DFT results

Compound; Symmetry; Theory; Result
Ba₂Sr₄N₃I₃; P3̄m1, No. 164; r2SCAN+rVV10; formation energy per atom -1.3 eV atom⁻¹
intermetallic Mn₃Pt₄Cu; Pmmm, No. 47; r2SCAN; mean atomic volume 14 Å3/atom